First-principles data

Formula; Symmetry; Case; Functional; Remark; Result
Ir3Ni; P-6m2; -; DFT-r2SCAN; -; "density of states within about 0.2 eV of the Fermi level 1.327 states/eV per atom; mean Fermi velocity 3.555 10⁵ m/s; Drude plasma energy (mean over directions) 6.877 eV; Drude plasma energy (in the basal plane) 6.887 eV; Drude plasma energy (along c) 6.858 eV; resistivity times mean free path, ρλ (mean over directions) 4.956 10⁻¹⁶ Ω m²"
Mn5Fe3; R32; -; LAK; doubtful: it includes the strain energy of another functional's geometry; energy of mixing from Mn and Fe in the Pm-3n structure -300.9 meV/atom
AlCuGaRu; F-43m; -; DFT-HSE06; -; volume 13 Å³ per atom
Ge3Pb5; R3m; -; DFT (LDA); without LO-TO splitting; highest zone-center phonon frequency 204 cm⁻¹
CaPbSSe; R3m; -; MN12-SX; -; calculated smallest direct gap 2.451 eV
MgAgZn; I4mm; -; DFT-PBEsol; without LO-TO splitting; highest zone-center phonon frequency 254 cm⁻¹
AgAuN4Te2; P-1; +1.5% uniaxial strain along [010]; r2SCAN+D3(BJ); doubtful: the cell isn't fully relaxed; "energy relative to the unstrained cell 0.153 meV/atom; uniaxial stress, positive in tension 0.177 GPa"
Hf2N2TaTi; Amm2; -; r2SCAN+D3(BJ); -; formation energy -1.3 eV per atom